Computed values

Q: What does r2SCAN+rVV10 give for NaSbSeS in Cc, #9?
A: The E is 30 GPa.

Q: What does r²SCAN give for Mg3Zn3Mn2Mo7ON14 in P3m1, #156?
A: The E is 352 GPa.